1. on Ru(101̄5), the step BH₂OC(CH₃)(CHC(CH₃)(O))(a) → acac(a) + BH₂(a), acac: acetylacetonate: RPBE//rev-vdW-DF2 activation barrier from the adsorbed reactant 0.55 eV, energy of the transition state relative to the gas-phase reactant -0.55 eV